Crystal & Space group & System & lab value & Method & Remark & Surface energy σ [J m⁻²] \\
\hline
Al & No. 166 & (10-11) surface, film thickness 12.2 Å & Al (Fm-3m): mean surface energy 1.1 J/m² (300 K, approximate) & HSE06 & doubtful: it includes the strain energy of another functional's geometry & 0.87 \\
Ti3CN2 & No. 129 & (001) surface, film thickness 12.7 Å & - & PBEsol & - & 1.90 \\
MgCuAs & No. 186 & (10-10) surface, film thickness 7.1 Å & - & PBEsol & - & 1.16 \\
BaIr2Sn2 & No. 139 & (100) surface, film thickness 6.7 Å & - & BEEF-vdW & doubtful: it includes the strain energy of another functional's geometry & 0.99 \\
La2Sb & Pnma & (001) surface, 5.2 Å film & - & r²SCAN & - & 0.84 \\
Zr8N3O2 & No. 12 & (110) surface, film thickness 11.0 Å & - & MS-B86bl & doubtful: it includes the strain energy of another functional's geometry & 1.76 \\
Al3BP3As & Pmm2 & (100) surface, 9.2 Å film & - & r²SCAN & - & 0.89 \\
Ag3Sn4 & No. 12 & (001) surface, film thickness 16.6 Å & - & PBEsol & - & 0.69 \\
Ag4CuZn5 & No. 123 & (110) surface, film thickness 8.3 Å & - & HSE06 & doubtful: it includes the strain energy of another functional's geometry & 0.98 \\
TiGeO4 & No. 12 & (110) surface, film thickness 3.5 Å & - & HSE06 & - & 0.52 \\
CaPdBN & No. 129 & (100) surface, film thickness 13.1 Å & - & SCAN+rVV10 & doubtful: it includes the strain energy of another functional's geometry & 1.55 \\
YCoGe2 & Cmcm & (100) surface, 10.2 Å film & - & r2SCAN+rVV10 & - & 1.69 \\